Calculated properties

Compound & Space group & Theory & Modulus of rigidity [GPa] & Elastic modulus [GPa] \\
\hline
Sn2Se3 & No. 164 & DFT (r2SCAN) & 15 & 37 \\
B2 CaPd & - & DFT (r2SCAN) & 23 & 61 \\